DFT results

Q: What does r²SCAN give for TiV2CrC4 [R3m] (-0.75% biaxial strain in the (0001) plane)?
A: The cell volume per atom is 9.0 A^3/atom.

Task: estimate the SOGGA result for Pt2Zr [Immm].
Answer: cell volume per atom 16.9 A^3/atom

Task: estimate the r²SCAN result for BeLi2Se4Sn [I-4].
Answer: cell volume per atom 23.0 A^3/atom

Q: What does GGA-PBEsol give for Cu2P2Si [I-42d]?
A: The cell volume per atom is 15.4 A^3/atom.